formula & symmetry & functional & remark & ΔH$_{mix}$ relative to Ba$_2$TiNbO$_6$ (P4/mmm) and Ca$_2$TiNbO$_6$ (P4/mmm) [meV/atom] \\
\hline
BaCaTiNbO$_6$ & Pmmm, No. 47 & PBEsol & doubtful: the cell and its end members may not have kept one structure & 6.455 \\